Q: What does N12 give for the (100) surface of H2MnOCl2 in Pnma (8.9-Å-thick slab)?
A: The EA is 3.99 eV.

Task: estimate the PBEsol result for ZnIr2V in P4/mmm.
Answer: volume 13.5 Å^3/atom